Simulation summary

DFT (r2SCAN) gives BiLa3O6 (#148) a volume of 18 Å³ per atom.
DFT (r2SCAN) gives N2WZr (#123) a volume of 11 Å³ per atom.
DFT (r2SCAN) gives Hf2CoAl3 (P63/mmc) a volume of 16 Å³ per atom.
DFT (r2SCAN) predicts that chalcopyrite-type BeP2Si has a volume of 17 Å³ per atom.